substitutional Br at a site 4.1 Å below the Cu(111) surface by rev-vdW-DF2 => vertical position of Br above the clean surface's outermost atoms -4.11 Å, Br offset from the lattice site 0.03 Å, minimum Br–Cu interatomic distance 2.61 Å, q_Bader(Br) -0.38 e, maximum host-atom displacement Δr_max 0.19 Å
(-111)-oriented monoclinic ZrO2 after surface hydroxylation (4.5 × 10¹⁴ OH/cm² in bridging sites), Hf atom (in Cl3Hf; bonded to 3 Cl, and to 3 O of the surface) of the adsorbed product of the step O-H* + HfCl4 → O-HfCl3* + HCl, θ = 0.75 nm⁻² by HSE06 ΔSCF on r2SCAN+rVV10 geometries (remark: not checked against measurements; the product may have lower forms; less sure for a transition metal in a compound) => shift in Hf 4f7/2 core ionisation energy relative to hafnium attached to 4 Cl in HfCl4 gas -2.89 eV
quartz (SiO2) (P3221, #154), antimony substitutional on silicon, charge 0, spin 1/2, about C1 symmetry, nucleus: O with 1 Si at 1.62 Å and 1 Sb at 1.97 Å, 1.97 Å from the atom with the most spin by PBEsol on HSE06 geometries => ¹⁷O hyperfine coupling (A_xx + A_yy + A_zz)/3 -87.6 MHz, electron–nuclear dipolar coupling constant T for ¹⁷O (A∥ = A_iso + 2T) -38.8 MHz, nuclear quadrupole coupling constant of ¹⁷O -4.75 MHz, spin-up minus spin-down electron count in the atom's Voronoi cell 0.232 electrons
CH2CHCHCO on Ir(211) by r2SCAN+rVV10//rev-vdW-DF2 (remark: the same calculation in rev-vdW-DF2 missed its lab check on binding energies) => harmonic free energy of adsorption at 10 Pa and 200 °C -2.52 eV, harmonic free energy of adsorption at 10 Pa and 300 °C -2.22 eV, harmonic free energy of adsorption at 10 Pa and 400 °C -1.93 eV
a-Al2O3 with a surface OH coverage of 7.2 per nm², reaction [C2H3O2]* + Mo(MeCp)(CO)2(NO) → [C2H3O2]Mo(MeCp)(CO)(NO)* + CO (Mo(MeCp)(CO)2(NO) = dicarbonyl(methylcyclopentadienyl)(nitrosyl)molybdenum) at a full inhibitor layer of acetic acid (bound by AcOH + OH* → C2H3O2* + H2O; 5.4 per nm²), less one molecule per cell,, A = 1.11 nm², P = 10 Pa by transition-state theory on ωB97M-V//r2SCAN+rVV10 (remark: not checked against measurements; one patch of a glass that a learned potential made; the reference layer relaxed to a lower form; the slab has a lower form; with estimated vibrations) => Arrhenius desorption energy E_des of the gaseous product, T = 250 °C 0.17 eV, log10 k_des (k_des in s⁻¹) for the gaseous product at 250 °C 12.2
a-HfO2 with a surface OH coverage of 6.7 per nm², reaction O-[C3H9Si]* + Ru(EtCp)2 → O-Ru(EtCp)* + [C3H9Si]EtCp (Ru(EtCp)2 = bis(ethylcyclopentadienyl)ruthenium) at a full inhibitor layer of (dimethylamino)trimethylsilane (bound by SiMe3(NMe2) + H* → SiC3H9* + C2H7N; 2.5 per nm²), 1.19 nm² supercell by HSE06-D3(BJ)//r2SCAN+rVV10 (remark: not checked against measurements; from a constrained structure, not a true saddle; one patch of a glass that a learned potential made) => apparent activation energy relative to the separated reactants 4.34 eV, activation energy E_a referenced to the adsorbed state 5.35 eV
PtScP (Pnma, #62), geometry optimized at the r²SCAN level, axis convention b < a < c by r2SCAN + SOC (remark: its Fermi surface is small, so slight doping could change this greatly) => average Fermi velocity 3.63 ×10⁵ m/s
pristine (101) facet of anatase TiO2, Cl atom (in Cl3MoO; bonded to Mo, and to Ti of the surface) of reacted MoOCl4 (split into Cl3MoO (on O and Ti) and Cl (on Ti)), θ = 0.86 nm⁻² by PBEsol ΔSCF on r2SCAN+rVV10 geometries (remark: not checked against measurements; other products may be lower) => Cl 2p3/2 core-level shift with respect to Mo-bound Cl in gaseous MoOCl4 -1.85 eV